Computed values

La2HfN2O2 [P-6m2] by MACE-MPA-0 (machine-learned potential) => elastic stiffness constant C$_{11}$ 201.8 GPa, elastic stiffness constant C$_{12}$ 158.5 GPa, elastic stiffness constant C$_{13}$ 67.74 GPa, elastic stiffness constant C$_{33}$ 277.3 GPa, elastic stiffness constant C$_{44}$ -314.9 GPa
BiGaPAs [No. 156] by PET-OMat-S (machine-learned potential) => elastic stiffness constant C$_{11}$ 85.99 GPa, elastic stiffness constant C$_{12}$ 25.48 GPa, elastic stiffness constant C$_{13}$ 13.57 GPa, elastic stiffness constant C$_{33}$ 34.75 GPa, elastic stiffness constant C$_{44}$ -7.86 GPa
CdPbSSe [No. 156] by GGA-PBE (remark: doubtful: the cell is unstable against strain in DFT) => elastic stiffness constant C$_{11}$ 46.66 GPa, elastic stiffness constant C$_{12}$ 29.62 GPa, elastic stiffness constant C$_{13}$ 32.63 GPa, elastic stiffness constant C$_{33}$ 53.30 GPa, elastic stiffness constant C$_{44}$ -5.86 GPa
Cu$_{2}$Se [No. 224] by PET-OMAD-S (machine-learned potential) => elastic stiffness constant C$_{11}$ 53.06 GPa, elastic stiffness constant C$_{12}$ 66.75 GPa, elastic stiffness constant C$_{44}$ -11.04 GPa
CaPbP [No. 187] by MACE-MPA-0 (machine-learned potential) => elastic stiffness constant C$_{11}$ 41.39 GPa, elastic stiffness constant C$_{12}$ 102.5 GPa, elastic stiffness constant C$_{13}$ 27.35 GPa, elastic stiffness constant C$_{33}$ 56.25 GPa, elastic stiffness constant C$_{44}$ 7.90 GPa
TaGe [No. 216] by GGA-PBE (remark: doubtful: the cell is unstable against strain in DFT) => elastic stiffness constant C$_{11}$ 101.3 GPa, elastic stiffness constant C$_{12}$ 89.34 GPa, elastic stiffness constant C$_{44}$ -17.07 GPa
CuInSn [No. 107] by PET-OMat-S (machine-learned potential) => elastic stiffness constant C$_{11}$ 83.12 GPa, elastic stiffness constant C$_{12}$ 39.35 GPa, elastic stiffness constant C$_{13}$ 31.34 GPa, elastic stiffness constant C$_{33}$ 71.24 GPa, elastic stiffness constant C$_{44}$ -6.50 GPa
Pb$_{3}$HgSe$_{4}$ [No. 166] by PET-OMat-S (machine-learned potential) => elastic stiffness constant C$_{11}$ 25.05 GPa, elastic stiffness constant C$_{12}$ 81.50 GPa, elastic stiffness constant C$_{13}$ 37.74 GPa, elastic stiffness constant C$_{33}$ 65.76 GPa, elastic stiffness constant C$_{44}$ -45.42 GPa